DFT results

PBEsol run on WC-type tungsten mononitride finished: density = 16.26 g/cm³, mean distance to the nearest neighbour = 2.185 Å, lattice constant a = 2.847 Å, lattice constant c = 2.878 Å, mean distance from the N site to its 6 nearest neighbours = 2.185 Å; vs lab value: density = 15940 kg/m³ (hexagonal), a = 2.893, c = 2.826 Å (simple hexagonal, 298 K)
PBE+D3(BJ) run on FeNbAs2Cl2 (No. 187), ferromagnetic (0001) planes stacked antiferromagnetically finished: density = 5.725 g/cm³, mean distance to the nearest neighbour = 2.462 Å